Calculated properties

Co<sub>3</sub>VYB (P6/mmm) was studied in GGA-PBE, where its formation energy equals -0.36 eV/atom.
RuGe (Pm-3m) was studied in LDA, where its formation energy equals -0.29 eV/atom.